PBEsol+D3(BJ) run on diindium trisulfide (Imm2) (remark: doubtful: it includes the strain energy of another functional's geometry) finished: formation energy = -0.58 eV per atom; vs measured: In2S3 (I41/amd): formation enthalpy = -0.7375 eV/atom (298 K)
rev-vdW-DF2 run on WMo3ReS10 (Cm) (remark: doubtful: it includes the strain energy of another functional's geometry) finished: formation energy = -0.96 eV per atom
BEEF-vdW run on Zn2Ti2InSc3N2 (Fmmm) finished: formation energy = -0.64 eV per atom
hybrid DFT (HSE06) run on GaAuCa2 (P4/mmm) (remark: doubtful: it includes the strain energy of another functional's geometry) finished: formation energy = -0.54 eV per atom
DFT (PBEsol) run on PdAuSb2 (P-3m1) finished: formation energy = -0.26 eV per atom
DFT (r2SCAN) run on AlPd5CuLa2 (Cm) finished: formation energy = -0.77 eV per atom
DFT (PBEsol) run on In3Te (Pnma) finished: formation energy = -0.11 eV per atom
r²SCAN+SOC run on Au5Ta (P-62m) (remark: doubtful: it includes the strain energy of another functional's geometry) finished: formation energy = -0.05 eV per atom